Calculations on scandium telluride (Sc2Te) (I4/mmm) ((001) in-plane biaxial strain of +3%) with PBEsol yield a theoretical E_gap of 0.00 eV.

Calculations on Cd2Zn2STe2Se (Pm) with LDA yield a cell volume per atom of 26.5 Å^3/atom.

With optPBE-vdW, we obtain for strontium yttrium gold oxide (Sr2YAuO6) (Fm-3m) (remark: doubtful) a directional harmonic mean hole mass ⟨1/m_h*⟩⁻¹ of 2.363 m_0.

Calculations on rubidium gold chloride (Rb2AuCl) (Fm-3m) with LDA (remark: without LO-TO splitting) yield a highest phonon wavenumber at q = 0 (without LO–TO splitting) of 103 cm^-1.

Calculations on Li3Rh6SiGe2 (Immm) with PET-MAD-S 1.6 (machine-learned potential) yield a G_VRH of 103.7 GPa, a Young's modulus (Voigt–Reuss–Hill average) of 258.9 GPa, a max. Γ phonon freq. (computed cell) of 486.4 cm^-1, a ΔH_mix relative to LiRh2Ge (Fm-3m) and LiRh2Si (Fm-3m) of 1.746 meV/atom, a Poisson's ratio from the Hill-averaged bulk and shear moduli of 0.248 and an aggregate compressional wave velocity V_P of 5.826 km s⁻¹.

Calculations on ordered In0.25Ga0.75As (Pm) (keeping the InGa3P4 lattice) with evGW0@r²SCAN yield a theoretical E_gap of 1.60 eV. Measurements on In0.25Ga0.75As (alloy, F-43m) find a band gap of 1.18 eV (film, strained on GaAs, optical measurement).

Calculations on AuPSeS (P1) with r²SCAN+D3(BJ) yield an average Se nearest-neighbor distance of 2.241 Å.

Calculations on MgIn2 (R32) with PBEsol yield a cell volume per atom of 23.9 Å^3/atom.

With HSE06, we obtain for BaBiAsO6 (P312) (remark: doubtful) a directional harmonic mean hole mass ⟨1/m_h*⟩⁻¹ of 3.321 m_0.

With r2SCAN, we obtain for lutetium tantalum oxide (Lu3TaO7) (C222_1) a min. optical phonon freq. at Γ (imag. as negative) of 65.81 cm^-1, a mean electronic dielectric constant ε_∞ of 4.285 and a static refractive index n(0) averaged over directions of 2.070.

Calculations on potassium sodium iridium hydride (K2NaIrH6) (Fm-3m) ((110) in-plane biaxial strain of +0.8%) with r2SCAN yield a static k value of 8.2.

Calculations on ordered Mg0.5Cd0.25Zn0.25S (P-4m2) with HSE06 yield a CBM effective mass of 0.23 m_0.

Calculations on HfSi2C3 (Pmm2) with LAK yield a CBM effective mass of 0.38 m_0.

Calculations on AlB2N3 (P6_3mc) with MS2 yield a theoretical E_gap of 4.29 eV.

Calculations on Ta8CoSi3 (P422) with SevenNet-l3i5 (machine-learned potential) yield a polycrystalline shear wave velocity of 2.192 km s⁻¹ and a Debye temperature from elastic constants of 290.0 K.

Calculations on SrZn2Ga (R-3m) with HISS yield a theoretical E_gap of 0.00 eV.